First-principles data

Within r2SCAN+rVV10//rev-vdW-DF2, the reaction NiCp2(g) → Ni(s) + 15/2 C(s) + 5/2 CH4(g) (remark: this method missed its lab check, putting depositions too far uphill) is found to have an electronic reaction energy ΔE_r of -5.37 eV, a reaction free energy at 200 °C with each gas at 1 bar of -6.02 eV, a reaction free energy at 300 °C with each gas at 1 bar of -6.15 eV and a reaction free energy at 400 °C with each gas at 1 bar of -6.26 eV.

Within RPBE ΔSCF on r2SCAN+rVV10 geometries, a surface Si atom (bonded to 3 Co and 3 Si, and to Si of the adsorbate; level with the adsorbate-free surface's top heavy atom) beside intact adsorbed SiI4 on Si-terminated bare CoSi₂(111) surface (outermost trilayer Si-Co-Si) (surface coverage 0.91 nm⁻²) (remark: its lab check passed, but had no case like this; at best metastable, as a reacted form is lower) is found to have a Si 2p3/2 core-level binding energy (CLBE, Fermi-level reference, aligned to one measured peak) of 99.20 eV and a XPS chemical shift of Si 2p3/2 from the substrate component of -0.29 eV.

An O atom (bonded to 2 In and 2 Zn; 3.60 Å from the defect) at interstitial H (charge -1; as a hydroxyl; nearest metals Zn at 2.4 Å, In at 2.6 Å, Ga at 2.6 Å, In at 2.7 Å and In at 2.9 Å) in amorphous mixed oxide of indium, gallium and zinc in the atomic proportions 3:1:1 was studied in HSE06 on r2SCAN geometries (remark: such values missed their lab check; a learned potential made the glass; metals trap two of the electrons, and in HSE06 such forms are almost never as stable as charge +1; includes a lasting rearrangement of the glass), where its ¹⁷O QCC (C_Q) equals 2.47 MHz.

Within RPBE//rev-vdW-DF2, the reaction SiFI* → SiF* + I* on Si-terminated ZrSi₂(021) (axes c < a < b) is found to have an intrinsic activation energy of the surface step, from the adsorbed reactant of 0.38 eV.

The band of the Si-O stretch of O bonded to Ga and Si (mixed with the Ga-O stretch of O bonded to Ga and Si; one mode per cell) at the reacting site before the step O-H* + O-SiH3* → (O)2SiH2* + H2 (earlier: SiH3(NiPr2) binds at O-H and loses NiPr2 as HNiPr2) on amorphous InGaZnO4 with 6.9 OH per nm² (1.2 nm² cell) was studied in DFT (PBEsol) (remark: such values missed their lab check in r2SCAN+rVV10; one small patch, and a learned potential made the glass), where its harmonic normal-mode frequency equals 981 cm^-1.

Within hybrid DFT (HSE06), the point defect S_O in wurtzite ZnO (space group P6₃mc) (charge +1, spin 1/2, about C1 symmetry, nucleus: Zn with 3 O at 1.95 to 1.96 Å and 1 S at 2.27 Å, 2.27 Å from the atom with the most spin) (remark: this charge is never the stable one; not fully relaxed; probably depends on the cell's size; sensitive to the k-mesh; the isotropic part lacks core polarization) is found to have a zinc-67 hyperfine interaction along the principal axis of weakest coupling of -9.19 MHz, a ⁶⁷Zn HFC tensor eigenvalue of intermediate magnitude of -9.91 MHz and a ⁶⁷Zn principal hyperfine coupling constant (largest in magnitude) of -12.6 MHz.

Within r2SCAN on HSE06 geometries, Mg_B-C_B in zincblende BN (charge -1, spin 1/2, about C1 symmetry, nucleus: B with 4 N at 1.54 to 1.59 Å, 2.55 Å from the atom with the most spin) (remark: this charge is never the stable one; in a test radical the isotropic part was over 25% off the all-electron value) is found to have a ¹¹B isotropic HFCC of 13.7 MHz and a ¹¹B anisotropic hyperfine constant b (A∥ = a + 2b) of 1.95 MHz.

Within HSE06 on r2SCAN geometries, a Zn atom (bonded to 4 O at 1.93 to 2.11 Å) in amorphous mixed oxide of indium, gallium and zinc in the atomic proportions 1:2:1 (defect-free, melt-quenched sample 7) (remark: such values missed their lab check; a learned potential made the glass) is found to have a ⁶⁷Zn C_Q of 22.0 MHz.

Random substitution of molybdenum by tungsten in Mo (space group Im-3m) (N_defects/N_sites = 25.0/100, static ions, directional average) was studied in PBEsol + Kubo-Greenwood (remark: the extrapolation to zero broadening is over 20% unsure; spin-orbit coupling, which is left out, would probably raise it), where its residual resistivity ρ_0 equals 1.1 micro-ohm cm and its ratio of residual resistivity ρ_0 to defect content equals 0.044 μΩ cm per % of sites.

an interstitial Co atom in a-SiO₂ with an OH:Si ratio of 1:6 (net charge +1, mean of the cells) was studied in r2SCAN+rVV10 on r2SCAN geometries (remark: not checked against measurements; the glass is a bond-switching model), where its migration barrier over 10 Å from the lowest-energy site equals 0.89 eV.

A surface W atom (bonded to 10 W, and to C of the adsorbate; level with the adsorbate-free surface's top heavy atom) beside the adsorbed product of the step AlMe2(OiPr) → AlMe(OiPr)* + Me* on clean W(110) surface (surface coverage 0.88 nm⁻²) was studied in r2SCAN ΔSCF on r2SCAN+rVV10 geometries (remark: its lab check passed, but had no case like this; the product may have lower forms), where its W 4f7/2 core-level binding energy (CLBE, Fermi-level reference, aligned to one measured peak) equals 31.16 eV, its XPS chemical shift of W 4f7/2 from the substrate component equals -0.23 eV, its initial-state term of ΔE_B(W 4f7/2) relative to the substrate line equals -0.11 eV and its final-state (screening) contribution to the W 4f7/2 binding energy shift from the substrate line equals -0.12 eV.

The etch step HBr(g) → Br (on 1 Al) + H (on 1 O), with the surface's O-Al and O-Al formed (HBr splitting its H-Br bond, starting over Al and O) on unmodified α-Al₂O₃(0001) surface (surface area of 1.37 nm² per cell) was studied in HSE06-D3(BJ)//r2SCAN+rVV10 (remark: not checked against measurements), where its energy of reaction, separated reactants to product equals -2.23 eV and its energy of reaction ΔE_r for the same dissociation to the most energetically favorable product found (referenced to separated reactants, bonding not necessarily as written) equals -2.31 eV.

The etch step (*NH)(*O)SiF2 + HF(g) + H2O(g) → (*NH)SiF3 + *OH + H2O(g) (HF breaking the Si-O back bond, with H2O as the proton's relay; once the site has reacted with 1 HF) on amorphous Si₂N₂O with 1.7 × 10¹⁴ NH₂/cm², 3.4 × 10¹⁴ OH/cm² and 3.4 × 10¹⁴ NH/cm² (Si with initial-state bonds to F at 1.58 and 1.60 Å, to O at 1.62 Å and to N at 1.68 Å, 1.62 Å bond cleaving, in a 1.18 nm² cell) was studied in r2SCAN+rVV10 (remark: not checked against measurements; its edge-sharing tetrahedra may be unusually reactive; one patch of a glass that a learned potential made; one site of one small amorphous model; the surface is metastable, as it has a lower form), where its relative energy of the separated products (separated reactants = 0) equals -0.33 eV and its energy of the adsorbed products relative to the separated reactants equals -0.93 eV.

Within B3LYP-D4/C-PCM, transition state 1 of the WO₂(OH)-OWO₂OH + H₂PO₄⁻ reaction in water (W–O scission, cluster model of WO₃) (3 further explicit waters, etchant at 1 mol/L, a path on which the metal first binds the new group; at this point: W-O forms) is found to have a W-O bond distance (bond to the leaving group) of 1.839 Å, an imaginary frequency (absolute value) of 61 cm^-1, a r(W–O, forming) of 3.085 Å and a bond angle between the attacking and departing groups of 75 degrees.

Within rev-vdW-DF2, an ordered monolayer of the thiol C7H8S (R-SH → RS* + ½ H2, R = benzyl) on bare Ag(111) surface (3.47 molecules/nm², 1 per cell) (remark: this kind of calculation missed its lab check; without the metal adatoms that real thiolates bind; such changes were mostly too negative) is found to have a WF shift vs. uncoated substrate of -0.89 eV.

Within DFT (r2SCAN), an O atom (bonded to 3 In and 1 Zn; 2.90 Å from the defect) at interstitial H (charge -1; as H on metal; nearest metals In at 1.9 Å, In at 2.0 Å, In at 2.2 Å, In at 3.0 Å and Zn at 3.3 Å) in amorphous In-Zn-O with In:Zn = 2:1 (remark: such values missed their lab check; a learned potential made the glass; usually not the lowest form at this charge; includes a lasting rearrangement of the glass) is found to have a ¹⁷O QCC (C_Q) of 0.84 MHz and an EFG tensor asymmetry of 0.56.

C_N-C_N in beta-Si₃N₄ (lowest-energy configuration for each charge state) was studied in hybrid DFT (HSE06) (remark: the pair may not be bound; its two charges lie on unlike sites or axes; not checked against measurements), where its transition level (0/-2) above E_v equals 3.39 eV, its pressure coefficient of ε(0/-2) − E_V equals 11 meV/GPa and its linear pressure coefficient of E_CBM − ε(0/-2) equals 3 meV/GPa.

Within r2SCAN + one-dimensional multiphonon theory with HSE06 coupling, the point defect F_As in ZB GaAs (net spin moment: 0 μB for charge +2, 1 μB for charge +1) (remark: one charge is never the lowest (negative U); other routes probably dominate; such values missed their lab check badly, and real capture can be far faster) is found to have an electron-capture cross section of the +2 charge state at room temperature, direct multiphonon process of 2.7e-13 cm².

Within PBEsol ΔSCF on r2SCAN+rVV10 geometries, a C atom (in C5HF6O2; bonded to O and 2 C, and to N of the surface) of reacted hexafluoroacetylacetone (enol) (split into C5HF6O2 (on Ga and N) and H (on N)) on bare, unpassivated (10-10) GaN (surface coverage 1.01 nm⁻²) (remark: its lab check passed, but had no case like this; other products may be lower) is found to have an E_B(C 1s) (adsorbate-free surface E_vac = 0, calibrated to one experimental line) of 292.61 eV.

The point defect Ag_Bi in α-Bi₂Te₃ was studied in DD-RSH-CAM, where its d_min(Ag–Te), q = -2 equals 2.79 Å and its silver displacement from the lattice site in the -2 charge state equals 0.82 Å.

Within HSE06 on r2SCAN geometries, an O atom (bonded to 3 Ga; 3.63 Å from the defect) at interstitial H (charge -1; as a hydroxyl; nearest metals Zn at 2.4 Å, Ga at 2.4 Å, In at 2.7 Å, Zn at 2.8 Å and Zn at 2.8 Å) in amorphous mixed oxide of indium, gallium and zinc in the atomic proportions 1:3:2 (remark: such values missed their lab check; a learned potential made the glass; metals trap two of the electrons, and in HSE06 such forms are almost never as stable as charge +1) is found to have a ¹⁷O QCC (C_Q) of 5.06 MHz.

The reaction Co(C5H5)(CO)* → Co(C5H5)* + CO* (further dissociation; following CoCp(CO)2 → Co(C5H5)(CO)* + CO*; the grafted Co is bonded to three Cu of the surface) on bare Cu(111) (0.88 nm² cell) was studied in RPBE//r2SCAN+rVV10 (remark: not checked against measurements), where its E_a equals 1.06 eV and its reverse activation barrier E_a(rev) equals 0.31 eV.

Within HSE06 on r2SCAN geometries, an O atom (bonded to 3 Ga at 1.82 to 1.94 Å) (the lower in coupling of 2 such) in Ga₂O₃ (amorphous) (defect-free, melt-quenched sample 8) (remark: such values missed their lab check; a learned potential made the glass) is found to have a ¹⁷O QCC (C_Q) of 4.44 MHz.

loss of CH₃CH(CH₂)CH₃ from Al(CH₃CH(CH₂)CH₃)2(EtCp)* to give Al(CH₃CH(CH₂)CH₃)(EtCp)* and CH₃CH(CH₂)CH₃* on the Al termination of NiAl(100) was studied in RPBE//rev-vdW-DF2 (remark: a bond is so stretched that an adsorbate may be little more than its pieces; an adsorbate's ring lies on the surface, and has nearly left its metal; no saddle was found on the path), where its barrier along the proposed path, relative to the adsorbed reactant equals 0.05 eV.

GaSb (F-43m) with Sc on 3.12% of the Ga sites (5.5×10²⁰ cm⁻³) (periodic array of neutral dopants, at the undoped r2SCAN+rVV10 lattice, no spin-orbit coupling) was studied in LAK on r2SCAN geometries (remark: not checked against measurements), where its rms electron–impurity matrix element times supercell volume at momentum transfer 0.89 Å⁻¹, 0.14 eV from the band edge equals 66 eV Å³.

the aqueous-phase H₃PO₄ attack that cleaves the Ge–O bond of the Ge-silicate model cluster GeF₃-OSi(OH)₃ (explicit solvation by 3 further H2O, 1 mol dm⁻³ etchant, associative mechanism as an alternative to the lowest route found) was studied in LC-ωPBE-D3(BJ)/SMD//B3LYP-D4 (remark: this method missed its lab check; rough, as a constrained structure stands in for a saddle), where its Gibbs energy of activation at 25 °C taken as the largest increase from the reactants or any preceding minimum equals 55.0 kJ mol⁻¹.

The etch step (*Si)SiCl3 + *Ge-Cl → *Si-*Ge + SiCl4(g), where the two that stay were already bonded before the step (SiCl4 leaving, with a neighbour's Cl; once the site has reacted with 2 Cl2) on Cl-terminated Si₀.₅Ge₀.₅(100)-(2×1) with one Cl per dimer atom (starting coordination of the Si site: 3 Cl at 2.05, 2.05, 2.06 Å + 1 Si at 2.46 Å, scissile bond 2.46 Å, A_cell = 1.22 nm²) was studied in HSE06-D3(BJ)//r2SCAN+rVV10 (remark: not checked against measurements; includes the strain of a crowded layer; may include the relief of strain in an etched pit; one random arrangement of the alloy), where its reaction energy to the pre-desorption adsorbed state equals -0.62 eV.

Within optB88-vdW//rev-vdW-DF2, the reaction CH3OH* → CH3O* + H* on Ir(111) precovered with 1.9 (MeCp) per nm² (1.61 nm² cell) (remark: not checked against measurements) is found to have a reaction energy with each species adsorbed separately of 0.07 eV.

Within r2SCAN+rVV10, the band of the symmetric N-C stretch of CH3 bonded to N (mixed with the rock of CH3 bonded to N; Si-N stretch of N bonded to two C and Si; the higher in wavenumber of 2 such; one mode per cell) at the reacting site after the step O-H* + SiMe2(NMe2)2 → O-SiMe(NMe2)2* + CH4 on amorphous SiO2 with 4.1 OH per nm² (1.5 nm² cell) (remark: not checked against measurements; one small patch, and a learned potential made the glass; the product may have lower forms) is found to have an infrared band strength per cell for out-of-plane polarisation of 4.3 km/mol.

Within HSE06 on r2SCAN+rVV10 geometries, wurtzite-type AlN with zinc substituted on 8.33% and zirconium on 8.33% of the cation sites ((0001) layer, -3% biaxial strain, one quasi-random Al₄₀Zn₄Zr₄N₄₈ structure, lowest polarization-inversion path found with no constraint on the path, 48 formula units) is found to have a computed energy band gap (at the transition state) of 3.2 eV.

Within DFT (r2SCAN), Ge-site-doped SiGe (F-43m) with 7.3×10²⁰ O atoms per cm³ (3.12% of that sublattice) (ordered alloy, periodic array of neutral dopants, at the undoped r2SCAN lattice, site symmetry mm2, no spin-orbit coupling) (remark: not checked against measurements) is found to have a ΔE_V on doping (host-core aligned) of -0.115 eV, a VBM spectral weight of 76 %, a VBM weight on O of 0.9 %, a CBM shift upon doping, with host-core alignment of -0.018 eV, a retained spectral weight at the conduction band minimum (CBM) of 79 % and an O share of the CB edge of 2.6 %.

Within PBEsol ΔSCF on HSE06 geometries, an O atom (bonded to 1 H at 1.01 Å, 2 In at 2.13 to 2.30 Å and 1 Hf at 2.49 Å; bonded to the added H; 1.1 Å into the amorphous InGaZnO4 from the interface) at Hf on Ga's site with added H (charge +2; 2.3 Å into the amorphous InGaZnO4 from the interface) in a stack of bilayer of a-HfO₂ on top of a-InGaZnO₄ (remark: atoms' shifts narrowly missed their lab check; one small model of the interface; includes a wider rearrangement of the stack) is found to have a ΔBE (O 1s, same atom, with defect minus without) of 1.56 eV, an O 1s chemical shift due to initial-state effects, relative to the same atom in the defect-free system of 1.01 eV and a screening part of the defect-induced O 1s core-level shift (same atom, with vs. without the defect) of 0.55 eV.